First-principles data

IrPY (I4$_{1}$md, no. 109); PBEsol; ω$_{log}$ 10.7 meV; clean-limit London penetration depth 71 nm; superconducting coherence length in the clean limit 71 nm; relative spread of the superconducting gap Δ$_{k}$ across the Fermi surface 65 %; λ⟨ω²⟩ 229 meV²
B2 ScPt (Pm-3m); PBEsol; ω$_{log}$ 6.1 meV; clean-limit London penetration depth 36 nm; superconducting coherence length in the clean limit 207 nm; relative spread of the superconducting gap Δ$_{k}$ across the Fermi surface 79 %; λ⟨ω²⟩ 88 meV²
YZnGe (P-6m2); PBEsol; ω$_{log}$ 9.8 meV; clean-limit London penetration depth 55 nm; superconducting coherence length in the clean limit 341 nm; relative spread of the superconducting gap Δ$_{k}$ across the Fermi surface 47 %; λ⟨ω²⟩ 99 meV²
LiRh$_{6}$Si$_{4}$ (P-6m2, no. 187); PBEsol; ω$_{log}$ 20.5 meV; λ⟨ω²⟩ 168 meV²
CdLuPd (P-62m, no. 189); PBEsol; ω$_{log}$ 8.4 meV; clean-limit London penetration depth 70 nm; superconducting coherence length in the clean limit 408 nm; λ⟨ω²⟩ 59 meV²
Li2PdH3 (Immm); PBEsol; ω$_{log}$ 42.6 meV; clean-limit London penetration depth 47 nm; superconducting coherence length in the clean limit 63 nm; relative spread of the superconducting gap Δ$_{k}$ across the Fermi surface 91 %; λ⟨ω²⟩ 3260 meV²
BaTl$_{2}$ (Imma, no. 74); PBEsol; ω$_{log}$ 5.3 meV; λ⟨ω²⟩ 17 meV²
Tc2RuC (P-3m1); r2SCAN; ω$_{log}$ 24.8 meV; r2SCAN London penetration depth λ$_{L}$ in the clean limit 41 nm; clean-limit coherence length (r2SCAN) 247 nm; relative spread of the superconducting gap Δ$_{k}$ across the Fermi surface in r2SCAN 62 %; r2SCAN-calculated λ × mean-squared phonon energy 525 meV²
full-Heusler AlRu$_{2}$Ti; PBEsol; ω$_{log}$ 22.0 meV; clean-limit London penetration depth 49 nm; superconducting coherence length in the clean limit 215 nm; relative spread of the superconducting gap Δ$_{k}$ across the Fermi surface 65 %; λ⟨ω²⟩ 294 meV²
CaRhN (P42/mmc); PBEsol; ω$_{log}$ 11.9 meV; clean-limit London penetration depth 48 nm; superconducting coherence length in the clean limit 217 nm; relative spread of the superconducting gap Δ$_{k}$ across the Fermi surface 161 %; λ⟨ω²⟩ 609 meV²
hafnium monoboride (Cmcm, no. 63); PBEsol; ω$_{log}$ 24.6 meV; clean-limit London penetration depth 46 nm; superconducting coherence length in the clean limit 3131 nm; λ⟨ω²⟩ 484 meV²
Li7Rh (Fm-3m); PBEsol; ω$_{log}$ 15.1 meV; clean-limit London penetration depth 50 nm; superconducting coherence length in the clean limit 3188 nm; λ⟨ω²⟩ 223 meV²
Sc2OsIn (Fm-3m); PBEsol; ω$_{log}$ 11.5 meV; λ⟨ω²⟩ 105 meV²
Ag$_{2}$InSr (Pmma, no. 51); PBEsol; ω$_{log}$ 8.2 meV; clean-limit London penetration depth 47 nm; superconducting coherence length in the clean limit 5761 nm; λ⟨ω²⟩ 39 meV²
AcAgBi2 (P4/nmm); PBEsol; ω$_{log}$ 6.1 meV; clean-limit London penetration depth 52 nm; superconducting coherence length in the clean limit 2022 nm; λ⟨ω²⟩ 32 meV²
Co2AlSi3 (P-4m2); PBEsol; ω$_{log}$ 21.4 meV; clean-limit London penetration depth 43 nm; superconducting coherence length in the clean limit 194 nm; relative spread of the superconducting gap Δ$_{k}$ across the Fermi surface 57 %; λ⟨ω²⟩ 421 meV²
Ir$_{2}$NaSi$_{2}$ (I4/mmm, no. 139); PBEsol; ω$_{log}$ 16.6 meV; clean-limit London penetration depth 57 nm; superconducting coherence length in the clean limit 898 nm; λ⟨ω²⟩ 313 meV²
Os$_{2}$ScSi$_{2}$ (I4/mmm, no. 139); PBEsol; ω$_{log}$ 15.5 meV; clean-limit London penetration depth 48 nm; superconducting coherence length in the clean limit 1108 nm; λ⟨ω²⟩ 206 meV²
AgSSe (Pmn2$_{1}$, no. 31); PBEsol; ω$_{log}$ 10.6 meV; clean-limit London penetration depth 54 nm; superconducting coherence length in the clean limit 379 nm; relative spread of the superconducting gap Δ$_{k}$ across the Fermi surface 63 %; λ⟨ω²⟩ 131 meV²
BeSb$_{2}$ (P-3m1, no. 164); PBEsol; ω$_{log}$ 13.9 meV; λ⟨ω²⟩ 259 meV²
Al$_{4}$CuPt (P4/mmm, no. 123); PBEsol; ω$_{log}$ 19.9 meV; λ⟨ω²⟩ 238 meV²
C$_{2}$MoNSc$_{2}$ (P-3m1, no. 164); PBEsol; ω$_{log}$ 19.9 meV; clean-limit London penetration depth 77 nm; superconducting coherence length in the clean limit 14 nm; relative spread of the superconducting gap Δ$_{k}$ across the Fermi surface 41 %; λ⟨ω²⟩ 1428 meV²
Be$_{2}$NaP$_{2}$ (P-3m1, no. 164); PBEsol; ω$_{log}$ 11.9 meV; clean-limit London penetration depth 62 nm; superconducting coherence length in the clean limit 152 nm; relative spread of the superconducting gap Δ$_{k}$ across the Fermi surface 35 %; λ⟨ω²⟩ 554 meV²
scandium monoboride (R-3m, no. 166); PBEsol; ω$_{log}$ 35.0 meV; λ⟨ω²⟩ 569 meV²
Hf2SbTe (P-6m2); PBEsol; ω$_{log}$ 11.2 meV; clean-limit London penetration depth 69 nm; superconducting coherence length in the clean limit 470 nm; λ⟨ω²⟩ 88 meV²
AlB2-type BaGa$_{2}$; PBEsol; ω$_{log}$ 9.1 meV; clean-limit London penetration depth 92 nm; superconducting coherence length in the clean limit 118 nm; relative spread of the superconducting gap Δ$_{k}$ across the Fermi surface 43 %; λ⟨ω²⟩ 97 meV²
C$_{4}$MgTa$_{3}$ (Pm-3m, no. 221); PBEsol; ω$_{log}$ 29.5 meV; clean-limit London penetration depth 48 nm; superconducting coherence length in the clean limit 127 nm; relative spread of the superconducting gap Δ$_{k}$ across the Fermi surface 69 %; λ⟨ω²⟩ 1326 meV²
BaPt$_{2}$ (Fd-3m, no. 227); PBEsol; ω$_{log}$ 9.7 meV; λ⟨ω²⟩ 39 meV²
AgB$_{4}$Li$_{2}$Nb (P-6m2, no. 187); PBEsol; ω$_{log}$ 24.6 meV; λ⟨ω²⟩ 579 meV²
Mg2Ir3Si (P63/mmc); PBEsol; ω$_{log}$ 8.8 meV; clean-limit London penetration depth 76 nm; superconducting coherence length in the clean limit 22 nm; relative spread of the superconducting gap Δ$_{k}$ across the Fermi surface 67 %; λ⟨ω²⟩ 203 meV²
Cu$_{2}$S$_{4}$Sc (P-3m1, no. 164); PBEsol; ω$_{log}$ 18.6 meV; λ⟨ω²⟩ 122 meV²
YRh3B2 (P6/mmm); PBEsol; ω$_{log}$ 14.7 meV; clean-limit London penetration depth 51 nm; superconducting coherence length in the clean limit 178 nm; relative spread of the superconducting gap Δ$_{k}$ across the Fermi surface 102 %; λ⟨ω²⟩ 395 meV²